{"compound": "Au5 Cr3", "space_group": "Cmmm", "system": "at 6 GPa", "method": "r2SCAN", "remark": "not the ground state", "density of states within about 0.2 eV of the Fermi level [states/eV per atom]": 0.479, "spin polarisation near the Fermi level [%]": 33.31, "largest spin moment on one atom [μB]": 3.946}
{"compound": "Zr3AlO", "space_group": "Cmcm", "system": "+1% biaxial strain in the (001) plane", "method": "HSE12", "density of states within about 0.2 eV of the Fermi level [states/eV per atom]": 0.377, "energy relative to the unstrained cell [meV/atom]": 2.793, "mean in-plane stress, positive in tension [GPa]": 2.600}
{"compound": "RuNi2Cu2Al5", "space_group": "P4mm", "method": "PBEsol", "density of states within about 0.2 eV of the Fermi level [states/eV per atom]": 0.278, "shear modulus (Hill average) [GPa]": 84.74, "Young's modulus (Hill average) [GPa]": 216.4, "elastic constant C11 [GPa]": 235.3, "elastic constant C12 [GPa]": 128.0, "elastic constant C13 [GPa]": 120.5}
{"compound": "Au5 Nb1", "space_group": "Cmmm", "system": "-1% biaxial strain in the (001) plane", "method": "r2SCAN+SOC", "density of states within about 0.2 eV of the Fermi level [states/eV per atom]": 0.826, "energy relative to the unstrained cell [meV/atom]": 0.947, "mean in-plane stress, positive in tension [GPa]": -0.796}
{"compound": "Cd1 Mn3 Se2 Te2", "space_group": "R3m", "system": "at 1.5 GPa", "method": "LDA", "remark": "not the ground state", "density of states within about 0.2 eV of the Fermi level [states/eV per atom]": 0.389, "spin polarisation near the Fermi level [%]": -67.67, "largest spin moment on one atom [μB]": 4.723}
{"compound": "Co1 Cu3 Ni1", "space_group": "Imm2", "system": "at 20 GPa", "method": "LDA", "density of states within about 0.2 eV of the Fermi level [states/eV per atom]": 0.951, "spin polarisation near the Fermi level [%]": -56.70, "largest spin moment on one atom [μB]": 1.330}
{"compound": "B1 In1 Ir3", "space_group": "R-3m", "method": "r2SCAN", "density of states within about 0.2 eV of the Fermi level [states/eV per atom]": 0.555}
{"compound": "Mo1 Nb1 Se6 W1", "space_group": "Cm", "system": "-3% biaxial strain in the (010) plane", "method": "mBEEF", "density of states within about 0.2 eV of the Fermi level [states/eV per atom]": 0.402}
{"compound": "Ag1 Al1 Cu2", "space_group": "Pm", "system": "+1.2% uniaxial strain along [010]", "method": "PBEsol", "density of states within about 0.2 eV of the Fermi level [states/eV per atom]": 0.281, "uniaxial stress, positive in tension [GPa]": 0.832}
{"compound": "V5 W2", "space_group": "I4/mmm", "method": "r2SCAN", "density of states within about 0.2 eV of the Fermi level [states/eV per atom]": 1.198}
{"compound": "Nb5Cd", "space_group": "Cmmm", "method": "HSE06", "density of states within about 0.2 eV of the Fermi level [states/eV per atom]": 0.680, "shear modulus (Hill average) [GPa]": 54.64, "Young's modulus (Hill average) [GPa]": 146.5, "Poisson's ratio (Hill average)": 0.341, "longitudinal speed of sound in a polycrystal [km/s]": 5.084, "transverse speed of sound in a polycrystal [km/s]": 2.498}
{"compound": "WMo2SiN2", "space_group": "P4mm", "method": "HSE06", "density of states within about 0.2 eV of the Fermi level [states/eV per atom]": 0.293}
{"compound": "RhAs", "space_group": "Pnma", "system": "-0.8% uniaxial strain along [001]", "method": "r2SCAN", "density of states within about 0.2 eV of the Fermi level [states/eV per atom]": 0.433, "energy relative to the unstrained cell [meV/atom]": 0.503, "uniaxial stress, positive in tension [GPa]": -1.234}
{"compound": "Hf5Mn4Cu", "space_group": "P4/mmm", "system": "-1.2% uniaxial strain along [110]", "method": "HSE06", "density of states within about 0.2 eV of the Fermi level [states/eV per atom]": 0.575, "spin polarisation near the Fermi level [%]": -40.80, "largest spin moment on one atom [μB]": 3.352}
{"compound": "Co3 Fe1 Sc2", "space_group": "R-3m", "method": "WC", "density of states within about 0.2 eV of the Fermi level [states/eV per atom]": 1.158, "spin polarisation near the Fermi level [%]": -15.24, "largest spin moment on one atom [μB]": 1.809}
{"compound": "Ir2 Ta1", "space_group": "Cmmm", "system": "-4.5% uniaxial strain along [100], other dimensions held", "method": "PBEsol", "density of states within about 0.2 eV of the Fermi level [states/eV per atom]": 0.487, "energy relative to the unstrained cell [meV/atom]": 52.09, "uniaxial stress, positive in tension [GPa]": -25.42}
{"compound": "HgCd2S2Se", "space_group": "I4mm", "method": "PBEsol+D3(BJ)", "density of states within about 0.2 eV of the Fermi level [states/eV per atom]": 0.329}
{"compound": "Ir2 Ti2 Zn1", "space_group": "P4/mbm", "method": "PBEsol", "density of states within about 0.2 eV of the Fermi level [states/eV per atom]": 0.768}
{"compound": "Cl6 Cu1 Ni1", "space_group": "R-3", "method": "PBEsol", "density of states within about 0.2 eV of the Fermi level [states/eV per atom]": 1.060}
{"compound": "N3 W2 Zr2", "space_group": "C2/m", "system": "+1.6% uniaxial strain along [100]", "method": "r2SCAN", "density of states within about 0.2 eV of the Fermi level [states/eV per atom]": 0.240, "energy relative to the unstrained cell [meV/atom]": 3.196, "uniaxial stress, positive in tension [GPa]": 4.940}
{"compound": "ordered SnS1.5Te0.5", "space_group": "P3m1", "system": "+3% uniaxial strain along [1-100], other dimensions held", "method": "LDA", "density of states within about 0.2 eV of the Fermi level [states/eV per atom]": 0.252}
{"compound": "Ag7 Ga2", "space_group": "P-3m1", "system": "+2% uniaxial strain along [0001]", "method": "r2SCAN-L", "density of states within about 0.2 eV of the Fermi level [states/eV per atom]": 0.277, "uniaxial stress, positive in tension [GPa]": 1.743}
{"compound": "perovskite-type Mn4C", "method": "PBEsol", "remark": "doubtful", "density of states within about 0.2 eV of the Fermi level [states/eV per atom]": 0.797, "spin polarisation near the Fermi level [%]": 47.18, "shear modulus (Hill average) [GPa]": 164.5, "Young's modulus (Hill average) [GPa]": 397.4, "elastic constant C11 [GPa]": 536.8, "elastic constant C12 [GPa]": 72.26}
{"compound": "Pd5 Pt2", "space_group": "C2/m", "system": "+1% biaxial strain in the (001) plane", "method": "WC", "density of states within about 0.2 eV of the Fermi level [states/eV per atom]": 2.032}
{"compound": "Hf2 S2 Se4 V1", "space_group": "Cm", "method": "r2SCAN+D3(BJ)", "density of states within about 0.2 eV of the Fermi level [states/eV per atom]": 0.365, "spin polarisation near the Fermi level [%]": 67.04, "largest spin moment on one atom [μB]": 1.371}
{"compound": "Cr2 Ga1 Ta1", "space_group": "P4/mmm", "method": "r2SCAN+SOC", "density of states within about 0.2 eV of the Fermi level [states/eV per atom]": 0.552, "largest spin moment on one atom [μB]": 2.291, "largest orbital moment on one atom, in size [μB]": 0.046}
{"compound": "Al3 B1 N2 Sb2", "space_group": "Pm", "method": "LDA", "density of states within about 0.2 eV of the Fermi level [states/eV per atom]": 0.251}
{"compound": "Au1 Cd1 Sc1", "space_group": "P-62m", "method": "LDA", "density of states within about 0.2 eV of the Fermi level [states/eV per atom]": 0.760}
{"compound": "Ag1 Al4 Cu2 Ir1", "space_group": "P3m1", "system": "+0.8% uniaxial strain along [0001]", "method": "rev-vdW-DF2", "density of states within about 0.2 eV of the Fermi level [states/eV per atom]": 0.234}
{"compound": "Ga1 O3 Ru1", "space_group": "R-3", "system": "on the lattice of RuAlO3", "method": "r2SCAN", "density of states within about 0.2 eV of the Fermi level [states/eV per atom]": 0.301, "spin polarisation near the Fermi level [%]": -99.98, "largest spin moment on one atom [μB]": 0.873}
{"compound": "MnFe4Al3", "space_group": "P4/mmm", "method": "PBEsol+SOC", "remark": "doubtful: the run may have ended in a false, metastable or unconverged electronic or spin state", "density of states within about 0.2 eV of the Fermi level [states/eV per atom]": 1.131}
{"compound": "S4 Sn1 Zn3", "space_group": "Pm-3m", "method": "r2SCAN", "density of states within about 0.2 eV of the Fermi level [states/eV per atom]": 0.164}